- ZnS (F-43m), antiphase boundary on (110), after sliding sideways from the ideal structure, with 10×10²⁰ free holes per cm³: LDA on r²SCAN geometries (remark: not checked against measurements) fault energy 2077 mJ/m²
- Ta_2 on clean GaAs(110), lowest-energy configuration found, surface reaction allowed: HSE06+D3(BJ)//r²SCAN+rVV10 (remark: the same calculation in r2SCAN+rVV10 missed its lab check; may include a change of the surface itself; it reacts with the surface, and a lower structure may well be missing) binding energy per atom against isolated adatoms (positive if bound) 0.91 eV, binding energy per atom against free atoms (positive if bound) 6.15 eV
- freestanding (111)-oriented monoclinic ZrO₂ (P21/c) thin film with a thickness of 3 cation layers, 4 O replaced by 2 F apiece on each surface per 49 Å² cell: HSE06 on r²SCAN+rVV10 geometries (remark: this method missed its lab check; the k-mesh can miss a band edge) ionisation energy (from the bulk band edge, mean of both faces) 10.45 eV
- NiAs-type IrSn (P6₃/mmc): r²SCAN with spin–orbit coupling (remark: not checked against measurements) squared Drude plasma energy (along a) 43.2 eV², squared Drude plasma energy (along c) 23.0 eV²